alpha-quartz SiO<sub>2</sub> (P3<sub>2</sub>21), nearest-neighbor H<sub>i</sub>–Sn<sub>Si</sub> pair, charge 0, spin 1/2, about C1 symmetry, nucleus: O with 1 Si at 1.60 Å and 1 Sn at 2.01 Å, 2.01 Å from the atom with the most spin; HSE06; isotropic ¹⁷O hyperfine coupling a -74.4 MHz; axial ¹⁷O hyperfine coupling b (A∥ = a + 2b) -22.5 MHz; quadrupole coupling eQVzz/h of ¹⁷O -4.27 MHz; field-gradient asymmetry η 0.89; net spin on the atom (in its Voronoi cell) 0.133 electrons; net s spin on the atom (in its PAW sphere) 0.009 electrons
zinc-blende GeSi, point defect Pb<sub>Ge</sub>, ordered approximant, 1×10²⁶ neutral defects/m³; HSE06 (partly with r2SCAN force constants) + T-matrix and Boltzmann transport (remark: the same calculation in r2SCAN missed its lab check; the real, disordered material conducts heat much less well); reduction of the lattice thermal conductivity at 300 K 67 %; added thermal resistivity at 300 K 15 m K/kW
hexagonal SrNi<sub>3</sub>Ge<sub>2</sub> (P6<sub>3</sub>/mmc), DFT-r2SCAN optimised crystal structure; r2SCAN+SOC + Boltzmann transport with a constant mean free path (remark: the same calculation in r2SCAN missed its lab check; so anisotropic that a polycrystal's value can lie far from the mean); apparent carrier density from the size of the mean Hall coefficient at 295 K 1.63 ×10²² cm⁻³; Hall mobility at 295 K per nm of mean free path 2.88 cm²/(V s)
gas-phase reaction HCOOH → CO2 + H2; ωB97M-V//PBE0-D3(BJ) (remark: this method missed its lab check on main-group barriers); activation enthalpy at 298 K (one step) 286.3 kJ/mol
3C-SiC (F-43m), point defect W<sub>Si</sub>, defect charge of +2; r2SCAN; on-site force constant of W (in any direction) 39.5 eV/Å²
hydrogen-passivated Si(100)-2×1 surface with a single H on every dimer atom, surface Si atom (bonded to 3 Si, and to C of the adsorbate; 0.6 Å below the adsorbate-free surface's top heavy atom; one of 2 alike) beside intact adsorbed CH2, adsorbed at a surface density of 0.85 × 10¹⁴ per cm²; PBEsol ΔSCF on r2SCAN+rVV10 geometries (remark: at best metastable, as a reacted form is lower; a bond of the surface opens); core-level Si 2p3/2 binding energy (from the vacuum level of the adsorbate-free surface, calibrated to one measured line) 104.16 eV; core-level Si 2p3/2 binding-energy shift (relative to the substrate's own line) 0.17 eV
EtNH2 adsorbed on bare anatase TiO2(101), coverage 0.86 × 10¹⁴ cm⁻², molecular state; ωB97M-V//r2SCAN+rVV10; adsorption energy (negative if bound) -1.53 eV
Ca-doped antipolar orthorhombic Pbca HfO<sub>2</sub> with 3.12% Ca on the cation sites and 1.56% charge-compensating O vacancies on the O sites, zero external stress, random alloy modelled by one Hf<sub>31</sub>CaO<sub>63</sub> SQS; PBEsol (remark: not checked against measurements); energy relative to the polar Pca21 phase -14.8 meV per formula unit
La atom inserted into amorphous Si<sub>3</sub>N<sub>4</sub>, charge state +1, averaged over cells; r2SCAN (remark: not checked against measurements; a learned potential made the glass; the guest binds to a flaw of the glass in some cells; a lower path may be missing; an electronic state is unsure); barrier to migrate 10 Å from its lowest site 6.99 eV
surface reaction IrF<sub>6</sub>* + AlI<sub>3</sub>* ⟶ IrF<sub>5</sub>* + AlFI<sub>3</sub>* on the Al/Ir-terminated IrAl(110) slab; rev-vdW-DF2 (remark: this method puts whole depositions too far uphill; the surface itself rearranges; a bond is so stretched that an adsorbate may be little more than its pieces); reaction energy (each species adsorbed separately) -2.99 eV
Ge in place of one Si atom 3.1 Å below the Si-terminated PtSi(011) surface, axes b < a < c; rev-vdW-DF2 (remark: this method missed its lab check on pure metals); substitution energy (Ge taken from solid Ge, Si returned to solid Si) 0.57 eV; segregation energy (from the like site 5.1 Å deep, negative if this site is favored) 0.10 eV
TS2 for Ge–Si bond cleavage in GeH(SiH<sub>3</sub>)(OH)-SiH<sub>3</sub> (SiGe cluster model) by aqueous OH⁻, 3 further explicit waters, etchant at 1 mol/L, associative path; at this point: Ge-Si breaks; B3LYP-D4/C-PCM; Ge-Si distance (bond to the leaving group) 3.520 Å; magnitude of the imaginary frequency 32 cm-1
the reaction MoO2(NH3)* → MoO2* + NH3* on Mo/N-terminated β-Mo2N(001); optB88-vdW//rev-vdW-DF2 (remark: this method puts whole depositions too far uphill; the program warned about an electronic state); reaction energy (each species adsorbed separately) -0.15 eV
amorphous In-Ga-Zn oxide (In:Ga:Zn = 2:3:1), O atom (neighbours Ga at 1.83 Å (which has 4 O), Ga at 1.85 Å (4 O), In at 2.19 Å (6 O)), defect-free, quenched sample 1; LAK ΔSCF on r2SCAN geometries (remark: not checked against measurements; a learned potential made the glass); core-level O 1s binding-energy shift (relative to its element's mean in the defect-free film) 0.44 eV
acid dissociation [MoO<sub>2</sub>F(OH)(H<sub>2</sub>O)<sub>2</sub>] ⇌ [MoO<sub>3</sub>F(H<sub>2</sub>O)<sub>2</sub>]⁻ + H⁺ in water; PBE0-D3(BJ)/SMD//B3LYP-D4 with 12 explicit outer waters (remark: the same calculation in ωB97M-V/SMD missed its lab check; the method's mean absolute error on like measurements is 2.2 log units); pKa at 25 °C 2.6
gaseous WCp2H2, name: bis(cyclopentadienyl)dihydridotungsten; ωB97X-D3(BJ); zero-point energy 5.112 eV